Simulation summary

PBEsol ΔSCF on r2SCAN+rVV10 geometries run on SiO2(101) (α-cristobalite, single SiOH: 4.9 nm⁻²), O atom (in a molecule with no bond to the surface; bonded to C; accepting 2 H bonds from O) of intact adsorbed benzaldehyde, surface concentration Γ = 0.61 nm⁻² (remark: its lab check passed, but had no case like this) finished: O 1s binding energy (referenced to the vacuum level of the adsorbate-free surface, calibrated to one measured line) = 538.02 eV, XPS chemical shift of O 1s from the substrate component = 0.08 eV
ωB97M-V without VV10//ωB97X-D3(BJ) run on gaseous Nb(NMe2)5, name: pentakis(dimethylamido)niobium finished: permanent dipole moment = 0.62 D
HSE06 on r2SCAN+rVV10 geometries run on antipolar o-ZrO2 (Pbca) with 6.25% Gd cation substitution compensated by 1.56% vacancies on the O sublattice, Zr30Gd2O63 SQS supercell, one configuration, matched to the polar phase's (111) plane at -3% biaxial strain, own lowest-energy orientation (remark: not checked against measurements; 4f levels left out) finished: theoretical VBM–CBM gap (counting any defect levels) = 5.2 eV
harmonic transition-state theory on RPBE//rev-vdW-DF2 run on reaction MoO2Cl2* + H* → MoO2Cl* + HCl* on Mo(321) precovered with 10.8 H per nm², slab cell with a surface area of 1.11 nm² (remark: a pose with a barely broken bond is lower; an adsorbed state may be short-lived; it may split as it lands; the layer rearranges into a higher form than its reference, and a lower one may exist; only an estimate, as no saddle converged; may be too fast, as any rise to the separated fragments isn't counted) finished: log10 of the forward rate coefficient in s⁻¹ per surface site at 200 °C, for unit coverages of the reactants = -4.7, log10 of the forward rate coefficient in s⁻¹ per surface site at 300 °C, for unit coverages of the reactants = -1.3, log10 of the forward rate coefficient in s⁻¹ per surface site at 400 °C, for unit coverages of the reactants = 1.0
transition-state theory on HSE06-D3(BJ)//r2SCAN+rVV10 run on amorphous Al2O3 with 7.2 OH/nm², reaction [C4H9O3P]H* + Ru(EtCp)2 → [C4H9O3P]Ru(EtCp)* + EtCpH (Ru(EtCp)2 = bis(ethylcyclopentadienyl)ruthenium) at a full inhibitor layer of butylphosphonic acid (bound by BuPO3H2 + OH* → PC4H10O3* + H2O; 5.4 per nm²), less one molecule per cell,, surface cell area 1.11 nm², p = 10 Pa (remark: not checked against measurements; one patch of a glass that a learned potential made; the reference layer relaxed to a lower form; the slab has a lower form; with estimated vibrations) finished: log10 of the net rate per site in s⁻¹ at 150 °C, for this reaction in the absence of competing ones = -24.1, log10 of the net rate per site in s⁻¹ at 250 °C, for this reaction in the absence of competing ones = -19.9, log10 of the net rate per site in s⁻¹ at 350 °C, for this reaction in the absence of competing ones = -17.1
optB88-vdW//rev-vdW-DF2 run on H atom transfer from adsorbed C2H5 to the Al-terminated RuAl(100) surface, leaving C2H4* (remark: the same calculation in rev-vdW-DF2 missed its lab check) finished: barrier height from the adsorbed reactant to the transition state = 1.21 eV
TASK on r2SCAN+rVV10 geometries run on wurtzite Al0.67Sc0.33N(0001) thin-film capacitor with its top and bottom Pt(111) electrodes shorted together, 8 cation planes thick, ordered alloy with zigzag chains of the rarer cation, at -1% biaxial strain, fcc Pt strained to fit the film, abrupt single-domain model (remark: the same calculation in r2SCAN+rVV10 missed its lab check; includes any change in the interface's bonding) finished: electron barrier change ΔΦ_n upon polarization switching (away from the electrode minus toward it) = -0.37 eV
r2SCAN run on am-InGaZnO4, O atom (bonded to 1 In and 2 Ga; to 1 In and 3 Ga without the defect; 2.16 Å from the defect) at an O vacancy holding two H (charge +2; as one H on metal and a hydroxyl; the missing O was bonded to 2 Ga and 1 Zn; nearest metals Ga at 2.0 Å, Zn at 2.1 Å, Ga at 2.5 Å, Ga at 3.1 Å and In at 3.4 Å) (remark: not checked against measurements; a learned potential made the glass; without the cell's charged background, about 0.2 eV higher per unit of positive charge; with the core hole its sign may differ) finished: O 1s XPS binding energy shift (initial-state approximation) referenced to the mean of all O sites in the defect-free film = 0.22 eV, initial-state ΔBE(O 1s) vs. the same atom without the defect = 0.47 eV
PBEsol ΔSCF on r2SCAN+rVV10 geometries run on clean Si(100)-p(2×2) surface with asymmetric dimers, N atom (in C4H10N; bonded to 2 C, and to Si of the surface) of reacted SiH3(NEt2) (split into SiH3 (on Si) and C4H10N (on Si)), surface concentration Γ = 0.85 nm⁻² (remark: not checked against measurements; other products may be lower) finished: core-level N 1s binding-energy shift (relative to N bonded to 2 C and Si in gaseous SiH3(NEt2)) = -1.07 eV
B2GP-PLYP-D3(BJ)//ωB97X-D3(BJ) run on gaseous MoCl(NMe2), name: chloro(dimethylamido)molybdenum (remark: not checked against measurements; a ground state's spin is unsure) finished: AEA = 0.99 eV, VDE (anion) = 1.39 eV
HSE06 ΔSCF on r2SCAN geometries run on amorphous phase of In-Ga-Zn-O with 1:1:4 cation stoichiometry, O atom (neighbours Zn at 1.93 Å (which has 4 O), Zn at 1.94 Å (4 O), Zn at 1.94 Å (4 O), In at 2.16 Å (6 O)), melt-quench model no. 2, without defects (remark: not checked against measurements; a learned potential made the glass) finished: O 1s core-level shift (CLS) from the mean O binding energy in the pristine film = -0.07 eV
rev-vdW-DF2 run on the reaction CH3CHC* → CH2CHC* + H* on Si-terminated TaSi2(10-12) (remark: this method missed its lab check) finished: barrier height from the adsorbed reactant to the transition state = 1.00 eV
transition-state theory on optB88-vdW//r2SCAN+rVV10 (no better than guessing on published processes) run on bare TiN(100) versus amorphous Si3N4 with 4.3 NH2 and 4.3 NH per nm², initial uptake of tricarbonyl(trimethylenemethane)ruthenium after the inhibitor HCOOH (100 Pa; a layer with a one-molecule gap in each cell wherever it stays), precursor at 10 Pa (remark: r2SCAN+rVV10 missed its lab check on sticking probabilities; first steps on ideal surfaces, not a film's selectivity; one patch of a glass that a learned potential made; the limits are for a further step that takes 1 s or no time; the slab has a lower form; this approach missed its lab check on selectivity; uptake on Si3N4 may be too low; uptake on TiN(100) may be too low) finished: lower-bound estimate of the decadic logarithm of the uptake-rate ratio of TiN(100) to Si3N4 at 150 °C = -4.3, lower-bound estimate of the decadic logarithm of the uptake-rate ratio of TiN(100) to Si3N4 at 250 °C = -3.7, lower-bound estimate of the decadic logarithm of the uptake-rate ratio of TiN(100) to Si3N4 at 350 °C = -3.4, upper estimate of the log10 relative uptake rate, TiN (100) versus Si3N4, at 150 °C = 3.6, upper estimate of the log10 relative uptake rate, TiN (100) versus Si3N4, at 250 °C = 2.5, upper estimate of the log10 relative uptake rate, TiN (100) versus Si3N4, at 350 °C = 1.8
rev-vdW-DF2//r2SCAN+rVV10 run on bare Ru(0001), reaction AlEt3 → AlEt2* + Et* (AlEt3 = triethylaluminium) at a full inhibitor layer of (dimethylamino)trimethylsilane (bound by SiMe3(NMe2) → SiC5H14N* + ½ H2; 1.9 per nm²), less one molecule per cell,, 1.57 nm² cell (remark: not checked against measurements) finished: E_TS relative to the separated reactants = -1.95 eV, activation energy E_a referenced to the adsorbed state = 0.07 eV
optB88-vdW//rev-vdW-DF2 run on reaction WBr5(g) + 2 SiH3N(CH3)2(g) → WSi2(s) + 2 HN(CH3)2(g) + 5/2 Br2(g) + 2 H2(g) (remark: this method missed its lab check, putting depositions too far uphill) finished: ΔE_rxn (electronic) = 3.03 eV, Gibbs free energy of reaction at 200 °C and 1 bar partial pressure of each gas = 1.21 eV, Gibbs free energy of reaction at 300 °C and 1 bar partial pressure of each gas = 0.84 eV, Gibbs free energy of reaction at 400 °C and 1 bar partial pressure of each gas = 0.47 eV
scalar-relativistic PBE0 run on He–Cr pair (neutral atoms, isolated), lowest potential curve found, separated-atom asymptote set to zero (remark: not checked against measurements) finished: two-body interaction energy at 0.6 Å separation = 74.98 eV, two-body interaction energy at 0.7 Å separation = 47.52 eV, two-body interaction energy at 0.8 Å separation = 30.44 eV, two-body interaction energy at 0.9 Å separation = 19.56 eV, two-body interaction energy at 1 Å separation = 12.59 eV, two-body interaction energy at 1.1 Å separation = 8.175 eV
HSE06 run on missing In atom with 2 H atoms added, near the boundary of amorphous HfO2 on amorphous In3GaZn2O8, z = 3.2 Å into amorphous In3GaZn2O8, with z = 0 at interface 1 (remark: one site in one model; this method missed its lab check) finished: A_iso(17O) of the atom with the highest spin population, q = 0 = -40.5 MHz
HSE06 on r2SCAN geometries run on amorphous phase of In-Ga-Zn-O with 4:1:1 cation stoichiometry, In atom (bonded to 5 O; 2.79 Å from the defect) at interstitial H (charge -1; as H on metal; nearest metals Zn at 1.8 Å, In at 1.8 Å, In at 2.8 Å, Ga at 2.9 Å and In at 3.0 Å) (remark: such values missed their lab check, which had only other elements; a learned potential made the glass; usually not the lowest form at this charge; the sign means little, as η is near 1) finished: QCC C_Q for In-115 = -75 MHz
RPBE run on Zr-doped Σ11 (113)[1-10] symmetric tilt grain boundary in fcc Cu, 1 solute atom per 0.85 nm² (remark: only its sign in r2SCAN was checked against measurements) finished: free-surface minus interface segregation energy per solute atom (Rice-Wang, negative = embrittling), with the solute at its as-cleaved surface site = 0.59 eV
r2SCAN+rVV10 on rescaled rev-vdW-DF2 geometries run on Pt in place of one Rh atom in the top plane of the Rh(100) surface (remark: the same calculation in rev-vdW-DF2 missed its lab check on pure metals) finished: formation energy of substitutional Pt on the Rh site (referenced to the elemental solids) = -0.43 eV, segregation energy relative to the equivalent site 3.7 Å below the surface (negative if this site is favored) = -0.35 eV
PBEsol on rescaled r2SCAN geometries run on hexagonal TaN (space group P-6m2, hexagonal), free-standing (11-20) slab, 1.17 nm thick,, 8 atomic layers thick, [0001] transport direction, T = 300 K (remark: not checked against measurements; functionals differ widely on its moments) finished: ballistic conductance per unit width at E − E_F = -0.2 eV = 7.02 G₀/nm, ballistic conductance per unit width at E − E_F = -0.1 eV = 7.06 G₀/nm, ballistic conductance per unit width at E − E_F = +0.1 eV = 7.54 G₀/nm, ballistic conductance per unit width at E − E_F = +0.2 eV = 7.39 G₀/nm
HSE06 ΔSCF on r2SCAN+rVV10 geometries run on amorphous Si3N4 with NH2 and NH surface densities of 4.3 and 4.3 nm⁻², respectively, Cl atom (bonded to Cl; accepting an H bond from N) of intact adsorbed Cl2, surface concentration Γ = 0.86 nm⁻² (remark: not checked against measurements; one small patch, and a learned potential made the glass; the surface is metastable, as it has a lower form; less sure, as electrons probably drifted into a level that the hole pulls down) finished: Cl 2p3/2 binding energy shift relative to Cl bonded to Cl in gas-phase Cl2 = -5.80 eV
optB86b-vdW run on 5-layer stack of WS2 in AbA BcB CbC AcA CaC stacking, stacking sequence read from the bottom up, capital letters denote anions (remark: not checked against measurements) finished: absolute VBM position (referenced to the vacuum above) = -5.295 eV, CBM energy referenced to the top-surface vacuum level = -4.200 eV
HSE06-D3(BJ)//r2SCAN+rVV10 run on amorphous HfO2 with 6.7 F per nm², reaction Hf* + 4 F* + C2H6(g) → Hf vacancy + HfF3(C2H5)(g) + HF(g) at a top Hf atom (originally bonded to 5 F and 1 O), 1.19 nm² cell (remark: r2SCAN+rVV10 missed its lab check on which materials etch; one patch of a glass that a learned potential made; the surface is metastable, as it has a lower form) finished: overall reaction energy, normalized per atom removed = 6.21 eV
PBE0-D3(BJ)//ωB97X-D3(BJ) run on the gas-phase oxidative addition TaHCp2 + H2 → TaH3Cp2 (remark: the same calculation in ωB97M-V missed its lab check on transition metals' reaction enthalpies; strong spin-orbit coupling is left out) finished: molar reaction enthalpy Δ_rH at T = 298 K = -119.4 kJ mol⁻¹
r2SCAN+rVV10 run on otherwise H-terminated Ge(110), reaction Si3H8(g) → Si2H5* + SiH3* (dissociative adsorption) at two bonded surface atoms (bare Ge and bare Ge), in-plane supercell area 1.36 nm² (remark: this method missed its lab check on barriers) finished: E_a (relative to the adsorbed state) = 0.81 eV, E_TS relative to separated reactants = 0.27 eV, reverse activation barrier E_a(rev) = 2.26 eV, overall energy barrier (largest rise from any state to a later one) = 0.81 eV
LDA run on dual cation-doped m-ZrO2 (P21/c) with Ga on 3.12% and Sc on 3.12% of cation sites and charge-compensating vacancies on 1.56% of O sites, fully relaxed, single Zr30GaScO63 SQS finished: ⟨ε^S⟩, static relative permittivity = 19.5, minimum principal value of the static relative permittivity tensor at fixed strain = 16.4, intermediate principal static κ at fixed strain = 20.4, highest principal static relative permittivity at constant strain = 21.8
LAK + Boltzmann transport with a constant relaxation time run on tetragonal Nb5Cu4Si4 (space group I4/m, tetragonal), crystal structure from r2SCAN (remark: the same calculation in r2SCAN missed its lab check on Hall coefficients for a constant mean free path) finished: low-field Hall coefficient R_0 for H ∥ a at T = 295 K = 1.28 ×10⁻¹⁰ m³/C, low-field ordinary Hall coefficient R_H at 295 K for B ∥ c = -11.6 ×10⁻¹⁰ m³/C, orientationally averaged weak-field ordinary Hall coefficient at 295 K = -3.00 ×10⁻¹⁰ m³/C
HSE06 (relaxed in HSE06) run on chlorine substituting for oxygen in amorphous indium gallium oxide with In:Ga = 1:1, site average (remark: a learned potential made the glass; not checked against measurements; some of its traps are shallow in r2SCAN, and may ionise in a larger cell) finished: (+/-) defect level below the bottom of the conduction band = -0.71 eV
PBE0-D3(BJ)//ωB97X-D3(BJ) run on the gas-phase dissociative electron attachment e⁻ + 2-C4F8 → CF3CFCFCF2 + F⁻, parent molecule: (E)-octafluoro-2-butene (remark: not checked against measurements) finished: thermochemical threshold at 0 K = 1.40 eV
HISS run on monoclinic Ga2O3, vacant Ga site, at the Ga site with 4 O neighbors (average distance 1.84 Å), spin moment 2 μB in the -1 charge state and 1 μB in the -2 charge state, with the -2 charge state in a metastable structure (remark: one charge is never the lowest (negative U); this method missed its lab check) finished: (-/2-) defect level above the top of the valence band = 2.89 eV, (-/2-) defect level below the bottom of the conduction band = 2.50 eV
r2SCAN+rVV10 run on vacancy-compensated Ba-doped ZrO2 (monoclinic, P21/c) with 6.25% Ba on cation sites and 3.12% vacancies on O sites, Zr30Ba2O62 SQS supercell, one configuration, matched to the polar phase's (111) plane at -2% biaxial strain, own lowest-energy orientation finished: crystal density = 5.914 g/cm³, effective polar phonon frequency = 325 cm-1